* S$_2$SnZn (R3m), pressure: 1 GPa: HSE calculated smallest direct gap 1.812 eV
* Ga$_2$O$_8$SbTa (Cmmm): HSE calculated smallest direct gap 3.563 eV
* Cl$_6$K$_2$LaRb (R3), uniaxial strain ε = +4.5% along [0001]: HSE calculated smallest direct gap 6.675 eV
* As$_2$B$_2$GaN (P3m1): HSE calculated smallest direct gap 0.865 eV
* ZnTiN2 (I-42d), +4.5% biaxial strain in the (001) plane: r²SCAN calculated smallest direct gap 2.727 eV
* N$_2$OSr$_3$Zn (P4/mmm), in the Ba$_3$ZnN$_2$O lattice: HSE calculated smallest direct gap 1.439 eV
* Cd$_3$HgTe$_4$ (R3m), pressure: 2 GPa: HSE12 calculated smallest direct gap 1.325 eV; vs experiment: Cd0.75Hg0.25Te (alloy, F-43m): optical gap = 1.15 eV (film, electrodeposited as x = 0.72, annealed at 300 C with Hg loss, optical absorption)
* HfTiSn2C4 (P3m1): GW (G0W0@r²SCAN) calculated smallest direct gap 1.835 eV
* BCl$_2$F (Cmcm), pressure: 3 GPa: rVV10 calculated smallest direct gap 4.758 eV
* Au$_4$Rb$_4$SSe$_2$Te (Imm2): LDA calculated smallest direct gap 1.918 eV
* Cd$_3$MgS$_4$ (P$\bar{4}$3m): B3PW91 calculated smallest direct gap 2.988 eV
* O$_4$Pb$_2$Sn (P1), +4.5% biaxial strain in (001), no Poisson relaxation: rVV10 calculated smallest direct gap 1.633 eV